Within DD-PBE0, CO₂ [R3̄m] (external pressure of 6 GPa) is found to have a calculated smallest direct gap of 12.25 eV.
phase III KNO₃ was studied in HSE, where its calculated smallest direct gap equals 5.117 eV.
Within RS-DDH+SOC, TlCaO₆I [P312] is found to have a calculated smallest direct gap of 4.316 eV.
Within LDA, AgMn2InTe4 [I-42m] (+1.5% biaxial strain in the (001) plane) is found to have a calculated smallest direct gap of 1.004 eV.
Within HSE, AlScN₂ [I4₁/amd] (-3% (110) biaxial strain) is found to have a calculated smallest direct gap of 1.830 eV, an energy relative to the unstrained cell of 34.63 meV/atom and a mean in-plane stress, positive in tension of -19.23 GPa.
TiHfGe₂O₈ [Pmmm] was studied in HSE, where its calculated smallest direct gap equals 2.933 eV.
Within MS-B86bl, PtSnS₂Te₂ [P2/m] (uniaxially strained by -1.2% along [100]) is found to have a calculated smallest direct gap of 0.376 eV.
SnGeO₂ [P4mm] (-3% (001) biaxial strain) was studied in HSE, where its calculated smallest direct gap equals 2.750 eV.